Task: estimate the PBEsol result for Ga substituting for Ag at the Σ9 (221)[1-10] symmetric tilt grain boundary in fcc Ag (one Ga atom per 0.51 nm² of boundary, pulled along its normal at 0 K with the lateral lattice held, 80-site bicrystal 5.8 Å across at its narrowest with boundaries 14 Å apart) (remark: not checked against measurements).
Answer: last normal stress before it first gives way 8.8 GPa